Calculated properties

With LAK, we obtain for a Ga-for-Al substitution (GaAl) in SrAlSi (P$\bar{6}$m2, No. 187) (site fraction 1/8) (remark: doubtful: it includes the strain energy of another functional's geometry) a substitution energy of -0.2 eV.
With DFT-PBE, we obtain for the B1 manganese(II) oxide (110) surface (thickness t = 9.4 Å) (remark: not the ground state) a density of states within about 0.2 eV of the Fermi level of 0.576 states/eV per atom, a spin polarisation near the Fermi level of 19.41 % and a largest spin moment on one atom of 4.355 μB.
Calculations on PdSe (palladium(II) selenide) (P6$_3$/mmc, No. 194) with DFT-PBEsol yield a density of states within about 0.4 eV of the Fermi level of 0.538 states/eV per atom.
With PW91, we obtain for the MoIr (11$\bar{2}$0) surface (P$\bar{6}$m2, No. 187) (thickness t = 6.9 Å) a work function of 4.1 eV.
Calculations on Cd$_2$Zn$_2$S$_3$Se (Pm, No. 6) with DFT-PBEsol (remark: doubtful) yield a mean electronic relative permittivity of 6.669 and a long-wavelength refractive index (mean over directions) of 2.583.
Calculations on Si substituting for N (site 3 of 4) in Ga3Al3N4As2 (P1) (1 in 8) with DFT-PBE yield a lattice constant a of 3.506 Å, a lattice constant b of 5.939 Å and a change in volume per atom of 5.498 %.
Calculations on TiTa2Al9 (C2/m) with SevenNet-0 (machine-learned potential) yield a bulk modulus of 121 GPa.
With PET-MAD-S 1.6 (machine-learned potential), we obtain for the rock-salt lead(II) sulfide (110) surface (thickness t = 10.6 Å) a surface energy of 0.5 J/m2.